Simulation summary

[rev-vdW-DF2] the reaction CH3NC(CH3)NC* + O* → CH2NC(CH3)NC* + OH* on Ru(0001) (remark: not checked against measurements): energy change of the surface reaction, each species adsorbed on its own = 0.37 eV